{"compound": "NaTlSe2", "space_group": "I41/amd", "method": "r2SCAN meta-GGA", "remark": "without LO-TO splitting", "highest optical phonon frequency at Γ [cm^-1]": 208}
{"compound": "Cu2ZrCl6", "space_group": "R-3", "method": "HSE06 hybrid DFT", "calculated direct gap Eg^dir [eV]": 3.14}
{"compound": "TaNi4", "space_group": "#87", "method": "r2SCAN meta-GGA", "largest atomic magnetic moment [Bohr magnetons]": 0.09, "μ0M [T]": 0.07, "absolute value of the spin polarization at EF [%]": 23, "magnetic energy difference ΔE = E_other − EFM (lowest-energy other order) [meV per magnetic atom]": 0.0}
{"compound": "Ti2Nb4ReBi", "space_group": "#47", "method": "r2SCAN meta-GGA", "calculated electronic band gap [eV]": 0.00}